Crystal & Space group & Method & Result \\
\hline
Fr2SrNb2O7 & C2/m & DFT-r2SCAN & DOS effective mass m$_{d}$* of the conduction band 1.3 mₑ; conduction band effective density of states N$_{c}$ at 300 K 3.6e+19 per cm³; ΔE to next CB 0.08 eV; effective hole mass 3.2 mₑ; m$_{h}$* (DOS) 6.6 mₑ; effective density of states at the valence band edge at 300 K 4.2e+20 per cm³ \\
K2ZnSnBr6 & R3 & r2SCAN+rVV10 & DOS effective mass m$_{d}$* of the conduction band 1.3 mₑ; conduction band effective density of states N$_{c}$ at 300 K 3.7e+19 per cm³; ΔE to next CB 1.20 eV; effective hole mass 2.9 mₑ; m$_{h}$* (DOS) 9.3 mₑ; effective density of states at the valence band edge at 300 K 7.1e+20 per cm³ \\
CuGaCrO$_{4}$ & P4$_{1}$22, No. 91 & r2SCAN+U & DOS effective mass m$_{d}$* of the conduction band 4.7 mₑ; conduction band effective density of states N$_{c}$ at 300 K 2.6e+20 per cm³; CB1–CB2 separation within the CBM spin channel 0.00 eV; effective hole mass 11 mₑ; m$_{h}$* (DOS) 17 mₑ; effective density of states at the valence band edge at 300 K 1.8e+21 per cm³ \\
Na5CaTaP4 & Cc & DFT-r2SCAN & DOS effective mass m$_{d}$* of the conduction band 0.83 mₑ; conduction band effective density of states N$_{c}$ at 300 K 1.9e+19 per cm³; ΔE to next CB 0.48 eV; effective hole mass 3.9 mₑ; m$_{h}$* (DOS) 8.6 mₑ; effective density of states at the valence band edge at 300 K 6.3e+20 per cm³ \\
LaIrSe$_{3}$ & Pnma, No. 62 & DFT-r2SCAN & DOS effective mass m$_{d}$* of the conduction band 0.74 mₑ; conduction band effective density of states N$_{c}$ at 300 K 1.6e+19 per cm³; ΔE to next CB 0.17 eV; effective hole mass 0.99 mₑ; m$_{h}$* (DOS) 2.2 mₑ; effective density of states at the valence band edge at 300 K 8e+19 per cm³ \\
Cs3TeO3F3 & R3 & DFT-r2SCAN & DOS effective mass m$_{d}$* of the conduction band 0.68 mₑ; conduction band effective density of states N$_{c}$ at 300 K 1.4e+19 per cm³; ΔE to next CB 2.82 eV; effective hole mass 18 mₑ; m$_{h}$* (DOS) 13 mₑ; effective density of states at the valence band edge at 300 K 1.2e+21 per cm³ \\
Rb$_{2}$Ag$_{2}$TiSe$_{4}$ & C222, No. 21 & r2SCAN+rVV10 & DOS effective mass m$_{d}$* of the conduction band 0.96 mₑ; conduction band effective density of states N$_{c}$ at 300 K 2.3e+19 per cm³; ΔE to next CB 0.32 eV; effective hole mass 0.76 mₑ; m$_{h}$* (DOS) 2.1 mₑ; effective density of states at the valence band edge at 300 K 7.7e+19 per cm³ \\
FrK$_{2}$Ga$_{9}$ & I-4m2, No. 119 & DFT-r2SCAN & DOS effective mass m$_{d}$* of the conduction band 0.76 mₑ; conduction band effective density of states N$_{c}$ at 300 K 1.7e+19 per cm³; ΔE to next CB 0.61 eV; effective hole mass 0.26 mₑ; m$_{h}$* (DOS) 2.5 mₑ; effective density of states at the valence band edge at 300 K 1e+20 per cm³ \\
BaSnTeO$_{6}$ & P-31c, No. 163 & DFT-r2SCAN & DOS effective mass m$_{d}$* of the conduction band 0.47 mₑ; conduction band effective density of states N$_{c}$ at 300 K 8.1e+18 per cm³; ΔE to next CB 0.58 eV; effective hole mass 6.3 mₑ; m$_{h}$* (DOS) 16 mₑ; effective density of states at the valence band edge at 300 K 1.7e+21 per cm³ \\
Sr$_{4}$Rh$_{2}$HfO$_{9}$ & P321, No. 150 & DFT-r2SCAN & DOS effective mass m$_{d}$* of the conduction band 15 mₑ; conduction band effective density of states N$_{c}$ at 300 K 1.4e+21 per cm³; ΔE to next CB 0.00 eV; effective hole mass 9.9 mₑ; m$_{h}$* (DOS) 10 mₑ; effective density of states at the valence band edge at 300 K 8.5e+20 per cm³ \\
Zr$_{2}$ON$_{2}$ & C2/m, No. 12 & DFT-r2SCAN & DOS effective mass m$_{d}$* of the conduction band 1.1 mₑ; conduction band effective density of states N$_{c}$ at 300 K 2.8e+19 per cm³; ΔE to next CB 1.16 eV; effective hole mass 1.4 mₑ; m$_{h}$* (DOS) 4.2 mₑ; effective density of states at the valence band edge at 300 K 2.2e+20 per cm³ \\
BaSr$_{3}$Ca$_{2}$Mo$_{2}$O$_{12}$ & R3m, No. 160 & DFT-r2SCAN & DOS effective mass m$_{d}$* of the conduction band 2.7 mₑ; conduction band effective density of states N$_{c}$ at 300 K 1.1e+20 per cm³; ΔE to next CB 0.38 eV; effective hole mass 2.5 mₑ; m$_{h}$* (DOS) 5.4 mₑ; effective density of states at the valence band edge at 300 K 3.1e+20 per cm³ \\
rhombohedral perovskite CsGeCl$_{3}$ & - & r2SCAN+rVV10 & DOS effective mass m$_{d}$* of the conduction band 1.1 mₑ; conduction band effective density of states N$_{c}$ at 300 K 2.8e+19 per cm³; ΔE to next CB 0.00 eV; effective hole mass 0.25 mₑ; m$_{h}$* (DOS) 0.24 mₑ; effective density of states at the valence band edge at 300 K 3e+18 per cm³ \\
NaLiGe$_{2}$Br$_{6}$ & C2/c, No. 15 & r2SCAN+rVV10 & DOS effective mass m$_{d}$* of the conduction band 2.7 mₑ; conduction band effective density of states N$_{c}$ at 300 K 1.1e+20 per cm³; ΔE to next CB 0.01 eV; effective hole mass 2.7 mₑ; m$_{h}$* (DOS) 5.3 mₑ; effective density of states at the valence band edge at 300 K 3.1e+20 per cm³ \\
CeMn2Ge4O12 & P4/nbm & r2SCAN+U & DOS effective mass m$_{d}$* of the conduction band 41 mₑ; conduction band effective density of states N$_{c}$ at 300 K 6.6e+21 per cm³; CB1–CB2 separation within the CBM spin channel 0.00 eV; effective hole mass 15 mₑ; m$_{h}$* (DOS) 10 mₑ; effective density of states at the valence band edge at 300 K 8.2e+20 per cm³ \\
Ca$_{3}$Mn(SO$_{4}$)$_{2}$(OH)$_{6}$·3H$_{2}$O & P6$_{3}$/mmc, No. 194 & r2SCAN+U & DOS effective mass m$_{d}$* of the conduction band 20 mₑ; conduction band effective density of states N$_{c}$ at 300 K 2.2e+21 per cm³; CB1–CB2 separation within the CBM spin channel 0.00 eV; effective hole mass 5.4 mₑ; m$_{h}$* (DOS) 6.5 mₑ; effective density of states at the valence band edge at 300 K 4.1e+20 per cm³ \\
K$_{2}$LiTaO$_{4}$ & I-4, No. 82 & DFT-r2SCAN & DOS effective mass m$_{d}$* of the conduction band 0.59 mₑ; conduction band effective density of states N$_{c}$ at 300 K 1.1e+19 per cm³; ΔE to next CB 1.51 eV; effective hole mass 13 mₑ; m$_{h}$* (DOS) 29 mₑ; effective density of states at the valence band edge at 300 K 3.9e+21 per cm³ \\
Na3AgPu2S6 & C2/m & DFT-r2SCAN & DOS effective mass m$_{d}$* of the conduction band 9.5 mₑ; conduction band effective density of states N$_{c}$ at 300 K 7.3e+20 per cm³; CB1–CB2 separation within the CBM spin channel 0.00 eV; energy separation to the opposite-spin conduction band minimum 1.36 eV; effective hole mass 1.6 mₑ; m$_{h}$* (DOS) 1.7 mₑ \\
KCeAlS$_{4}$ & P2$_{1}$/m, No. 11 & r2SCAN+rVV10 & DOS effective mass m$_{d}$* of the conduction band 23 mₑ; conduction band effective density of states N$_{c}$ at 300 K 2.8e+21 per cm³; ΔE to next CB 0.00 eV; effective hole mass 0.63 mₑ; m$_{h}$* (DOS) 1.2 mₑ; effective density of states at the valence band edge at 300 K 3.2e+19 per cm³ \\
MgCrO3 & Pnma & r2SCAN+U & DOS effective mass m$_{d}$* of the conduction band 5.4 mₑ; conduction band effective density of states N$_{c}$ at 300 K 3.1e+20 per cm³; CB1–CB2 separation within the CBM spin channel 0.00 eV; energy separation to the opposite-spin conduction band minimum 1.43 eV; effective hole mass 3.3 mₑ; m$_{h}$* (DOS) 9.3 mₑ \\
RbCaCrO$_{4}$ & P2$_{1}$/m, No. 11 & r2SCAN+U & DOS effective mass m$_{d}$* of the conduction band 3.6 mₑ; conduction band effective density of states N$_{c}$ at 300 K 1.7e+20 per cm³; CB1–CB2 separation within the CBM spin channel 0.16 eV; energy separation to the opposite-spin conduction band minimum 0.81 eV; effective hole mass 11 mₑ; m$_{h}$* (DOS) 8.6 mₑ \\
Sr₄BiAsI₂ & No. 10 & r2SCAN+rVV10 & DOS effective mass m$_{d}$* of the conduction band 0.84 mₑ; conduction band effective density of states N$_{c}$ at 300 K 1.9e+19 per cm³; ΔE to next CB 0.00 eV; effective hole mass 0.85 mₑ; m$_{h}$* (DOS) 1.7 mₑ; effective density of states at the valence band edge at 300 K 5.5e+19 per cm³ \\
Cs2RbHfOF5 & I4mm & DFT-r2SCAN & DOS effective mass m$_{d}$* of the conduction band 0.48 mₑ; conduction band effective density of states N$_{c}$ at 300 K 8.3e+18 per cm³; ΔE to next CB 0.86 eV; effective hole mass 6.1 mₑ; m$_{h}$* (DOS) 20 mₑ; effective density of states at the valence band edge at 300 K 2.3e+21 per cm³ \\
Na2CdUSe4 & P2/m & r2SCAN+rVV10 & DOS effective mass m$_{d}$* of the conduction band 4.0 mₑ; conduction band effective density of states N$_{c}$ at 300 K 2e+20 per cm³; CB1–CB2 separation within the CBM spin channel 0.15 eV; energy separation to the opposite-spin conduction band minimum 0.84 eV; effective hole mass 1.8 mₑ; m$_{h}$* (DOS) 3.7 mₑ \\
C$_{9}$H$_{21}$Cl$_{2}$N$_{3}$OPt & P-1, No. 2 & r2SCAN+rVV10 & DOS effective mass m$_{d}$* of the conduction band 5.6 mₑ; conduction band effective density of states N$_{c}$ at 300 K 3.4e+20 per cm³; ΔE to next CB 0.09 eV; m$_{h}$* (DOS) 20 mₑ; effective density of states at the valence band edge at 300 K 2.2e+21 per cm³; ΔE(VB1–VB2) 0.34 eV \\
Li$_{2}$SrSbH & Cmcm, No. 63 & DFT-r2SCAN & DOS effective mass m$_{d}$* of the conduction band 1.8 mₑ; conduction band effective density of states N$_{c}$ at 300 K 6e+19 per cm³; ΔE to next CB 0.00 eV; effective hole mass 0.35 mₑ; m$_{h}$* (DOS) 0.70 mₑ; effective density of states at the valence band edge at 300 K 1.5e+19 per cm³ \\
Cs$_{5}$As$_{2}$Br$_{2}$ & Cmce, No. 64 & r2SCAN+rVV10 & DOS effective mass m$_{d}$* of the conduction band 3.7 mₑ; conduction band effective density of states N$_{c}$ at 300 K 1.8e+20 per cm³; CB1–CB2 separation within the CBM spin channel 0.00 eV; m$_{h}$* (DOS) 13 mₑ; effective density of states at the valence band edge at 300 K 1.2e+21 per cm³; valence-band separation E$_{v1}$ − E$_{v2}$ within the VBM spin channel 0.00 eV \\
Rb$_{3}$OsO$_{5}$ & Cmcm, No. 63 & DFT-r2SCAN & DOS effective mass m$_{d}$* of the conduction band 2.7 mₑ; conduction band effective density of states N$_{c}$ at 300 K 1.1e+20 per cm³; CB1–CB2 separation within the CBM spin channel 0.14 eV; effective hole mass 27 mₑ; m$_{h}$* (DOS) 15 mₑ; effective density of states at the valence band edge at 300 K 1.5e+21 per cm³ \\
Ho₂CuB₈O₁₆ & No. 55 & DFT-r2SCAN & DOS effective mass m$_{d}$* of the conduction band 21 mₑ; conduction band effective density of states N$_{c}$ at 300 K 2.5e+21 per cm³; CB1–CB2 separation within the CBM spin channel 0.00 eV; energy separation to the opposite-spin conduction band minimum 3.02 eV; effective hole mass 10 mₑ; m$_{h}$* (DOS) 5.3 mₑ \\
C$_{8}$H$_{18}$N$_{2}$O$_{4}$ & P-1, No. 2 & r2SCAN+rVV10 & DOS effective mass m$_{d}$* of the conduction band 4.2 mₑ; conduction band effective density of states N$_{c}$ at 300 K 2.1e+20 per cm³; ΔE to next CB 0.49 eV; effective hole mass 5.1 mₑ; m$_{h}$* (DOS) 8.6 mₑ; effective density of states at the valence band edge at 300 K 6.3e+20 per cm³ \\
Cs2CaPu3O12 & P-1 & DFT-r2SCAN & DOS effective mass m$_{d}$* of the conduction band 4.9 mₑ; conduction band effective density of states N$_{c}$ at 300 K 2.7e+20 per cm³; CB1–CB2 separation within the CBM spin channel 0.17 eV; energy separation to the opposite-spin conduction band minimum 0.07 eV; effective hole mass 14 mₑ; m$_{h}$* (DOS) 6.8 mₑ \\
La$_{3}$AgSiSe$_{7}$ & P6$_{3}$, No. 173 & DFT-r2SCAN & DOS effective mass m$_{d}$* of the conduction band 1.7 mₑ; conduction band effective density of states N$_{c}$ at 300 K 5.5e+19 per cm³; ΔE to next CB 0.35 eV; effective hole mass 1.6 mₑ; m$_{h}$* (DOS) 2.3 mₑ; effective density of states at the valence band edge at 300 K 8.6e+19 per cm³ \\